1. V2MoAl in P42/mmc, W substituting for Mo, 25% W: r2SCAN lattice constant a 4.780 Å, lattice constant c 4.979 Å, mean distance from the doped site to its 14 nearest neighbours 2.797 Å, change in volume per atom 0.221 %
2. Ir5Co in P-62m, (10-10) surface, 4.0 Å film: r2SCAN (remark: not the ground state; doubtful: it includes the strain energy of another functional's geometry) surface energy 2.9 J/m2
3. AuAg5Zn6 in Cmmm, (010) surface plane, 19.7 Å slab: PBEsol density of states within about 0.2 eV of the Fermi level 0.260 states/eV per atom
4. YPd2Zn4 in P42/mnm, (100) surface plane, 3.7 Å slab: LDA (remark: doubtful) density of states within about 0.2 eV of the Fermi level 0.629 states/eV per atom
5. MgBeSe2 in I-42d, (110) surface plane, 6.0 Å slab: HSE06 surface energy 0.5 J/m2
6. rock-salt zirconium(III) nitride in Fm-3m, (001) surface plane, 11.4 Å slab: r2SCAN density of states within about 0.2 eV of the Fermi level 0.339 states/eV per atom
7. Mo2SSe2Te in Cm: HSE06+D3 volume 21 Å³/atom
8. CaCu9Cd2 in P4/mbm, (100) surface plane, 4.1 Å slab: LDA density of states within about 0.2 eV of the Fermi level 0.435 states/eV per atom
9. Si3C2Ge in Pmn21, neutral Si on the Ge site (SiGe), 24 atoms per supercell, pure elements as reference: r2SCAN defect formation energy -0.2 eV
10. CaNi4Ge6 in I-42m: MACE-MPA-0 (machine-learned potential) lowest optical phonon at the zone centre (negative if imaginary) 61.86 cm⁻¹
11. CuSe2Br in P21/c, Cl atom occupying a Se lattice site (ClSe) (site 1 of 2), 1 of 16 replaced: HSE06+D3(BJ) (remark: doubtful) calculated widest gap near the Fermi level 0.900 eV
12. Fe6Ga4Si5Ge3 in Amm2: r2SCAN density of states within about 0.4 eV of the Fermi level 0.347 states/eV per atom, energy of mixing from Fe3Ga2Si4 and Fe3Ga2Ge4 in the Cmcm structure 26.83 meV/atom
13. Ti2Nb3Ru5 in C2/m: SevenNet-l3i5 (machine-learned potential) lowest optical phonon at the zone centre (negative if imaginary) -44.71 cm⁻¹
14. CuAgAl2O4 in P2/m: MACE-MPA-0 (machine-learned potential) volume 11 Å³/atom
15. Ti6PdAu in Pm-3: r2SCAN density of states within about 0.4 eV of the Fermi level 1.141 states/eV per atom
16. YRhAu2 in I-4m2, (100) surface plane, 6.2 Å slab: PBEsol work function 3.9 eV